First-principles data

Q: What does r²SCAN+rVV10 give for C16H12CdN10S2 (P-1)?
A: The shear modulus is 6.1 GPa, the Young's modulus is 16.1 GPa, the Poisson ratio is 0.32, the density is 1.85 g/cm³, the hydrostatic bulk modulus is 13.8 GPa and the universal anisotropy index is 2.8.

Task: estimate the r²SCAN+rVV10 result for C12H10CrO3S (P21, #4).
Answer: quadrupole coupling size (S) 47.0 MHz and highest NQR line (S) 24.9 MHz

Task: estimate the r2SCAN result for BaTiTeO6 (P312, #149).
Answer: electron density of states mass 1.1 m_e, effective density of conduction states at 300 K 3e+19 per cm³, distance to the next conduction band 1.19 eV, hole mass 3.3 m_e, hole density of states mass 4.0 m_e and effective density of valence states at 300 K 2e+20 per cm³

Task: estimate the r2SCAN result for Ca2CePuN4 (P2/m, #10).
Answer: energy of formation -1.5 eV per atom

Task: estimate the r²SCAN+rVV10 result for C12H17NO4S (P21, #4).
Answer: electron density of states mass 5.3 m_e, effective density of conduction states at 300 K 3.1e+20 per cm³, distance to the next conduction band 0.00 eV, hole mass 11 m_e, hole density of states mass 8.8 m_e and effective density of valence states at 300 K 6.6e+20 per cm³

Task: estimate the r²SCAN with spin–orbit coupling result for BaAu2SiTe4 (I222, #23).
Answer: r2SCAN gap with the coupling 0.25 eV

Task: estimate the r²SCAN with spin–orbit coupling result for rubidium hydroxide (Cmc21, #36).
Answer: valence spin splitting 0.00 meV and conduction spin splitting 0.00 meV

Q: What does r2SCAN give for YCu2AgP2 (P-3m1, #164)?
A: The resistivity times mean free path along worst axis is 75.2 ×10⁻¹⁶ Ω m².

Task: estimate the r2SCAN result for CrNi2Rh5 (I4/mmm, #139).
Answer: permittivity at 633 nm (ε1) -24 and permittivity at 633 nm (ε2) 36

Q: What does r²SCAN+rVV10 give for CuAl5Po8 (C2, #5)?
A: The energy above hull is 24 meV/atom, the cohesive energy is 3.26 eV/atom, the density is 6.73 g/cm³ and the formation energy with spin-orbit coupling is -0.115 eV/atom.

Task: estimate the r2SCAN result for Y5Fe2Ag2 (Cmce).
Answer: field gradient Vzz (Fe) 2.70 ×10²¹ V/m², field gradient's asymmetry (Fe) 0.58, field gradient Vzz (Ag) -6.75 ×10²¹ V/m² and field gradient's asymmetry (Ag) 0.81

Task: estimate the r²SCAN+U result for KPuO4 (C2/c, #15).
Answer: electrons per atom (filled shells, K 3p) 6.0, band centre from the valence band top (filled shells, K 3p) -11.30 eV, electrons per atom (filled shells, Pu 6d) 1.6, band centre from the valence band top (filled shells, Pu 6d) -3.22 eV, electrons per atom (filled shells, Pu 5f) 4.8 and band centre from the valence band top (filled shells, Pu 5f) -1.68 eV

Q: What does r²SCAN+rVV10 give for Na2PbHf2Te6 (C2/m)?
A: The mean Bader charge (Na) is 0.85 e, the mean Bader charge (Pb) is 0.77 e, the mean Bader charge (Hf) is 1.88 e and the mean Bader charge (Te) is -1.04 e.

Q: What does r2SCAN give for YPdZnIn (F-43m, #216)?
A: The elastic constant (C11) is 119 GPa, the elastic constant (C12) is 82.6 GPa and the elastic constant (C44) is 43.5 GPa.

Task: estimate the r2SCAN result for Y3Pd2AgIn3 (P-62m).
Answer: states at the Fermi level per eV per atom of its element (Y 4d) 0.76, states at the Fermi level per eV per atom of its element (Pd 4d) 0.12, states at the Fermi level per eV per atom of its element (Ag 4d) 0.042, states at the Fermi level per eV per atom of its element (In 5s) 0.028 and states at the Fermi level per eV per atom of its element (In 5p) 0.46

Q: What does r2SCAN give for NiRhSn4 (I4/mcm, #140)?
A: The mean Bader basin volume (Ni) is 14.5 Å³, the mean Bader basin volume (Rh) is 18.6 Å³ and the mean Bader basin volume (Sn) is 21.1 Å³.